Calculated properties

[DFT (r2SCAN)] TiCo3Al2 (space group P4/mmm): DOS within ~0.2 eV of E_F = 0.380 states/eV per atom, spin polarization P close to the Fermi level = 63.80 %, maximum local spin moment = 0.771 Bohr magnetons
[DFT (r2SCAN)] Hf2NSe (space group R3m): DOS within ~0.2 eV of E_F = 0.547 states/eV per atom, mean magnitude of the group velocity on the Fermi surface = 4.775 10⁵ m/s, directionally averaged bare plasma frequency = 5.122 eV, unscreened plasma energy in the basal plane = 5.006 eV, bare c-axis plasma frequency ω_p,c = 5.347 eV, product of resistivity and electron mean free path, averaged over directions = 10.57 10⁻¹⁶ Ω m²
[optB88-vdW] BiPSc2 (space group P63/mmc), +1.5% (11-20) biaxial strain: DOS within ~0.2 eV of E_F = 0.623 states/eV per atom, elastic strain energy = 2.359 meV atom⁻¹, avg. in-plane stress (+ = tension) = 1.098 GPa
[DFT-PBEsol] CdGaSc (space group P-6m2): DOS within ~0.2 eV of E_F = 0.657 states/eV per atom, mean magnitude of the group velocity on the Fermi surface = 4.655 10⁵ m/s, isotropic shear modulus μ (Hill approximation) = 50.54 GPa, Young's modulus (Voigt–Reuss–Hill average) = 126.0 GPa, elastic stiffness coefficient c11 = 161.7 GPa, elastic stiffness coefficient c12 = 62.24 GPa
[optB88-vdW] AlMgPd2 (space group Fm-3m): DOS within ~0.2 eV of E_F = 0.376 states/eV per atom, mean magnitude of the group velocity on the Fermi surface = 9.326 10⁵ m/s
[DFT (LDA)] In6Ir (space group P4/mmm), +1.5% (110) biaxial strain (remark: doubtful): DOS within ~0.2 eV of E_F = 0.485 states/eV per atom
[optB88-vdW] Al2Pt3Sr (space group P6/mmm): DOS within ~0.2 eV of E_F = 0.284 states/eV per atom
[DFT (LDA)] Si2Zr (space group Cmcm): DOS within ~0.2 eV of E_F = 0.261 states/eV per atom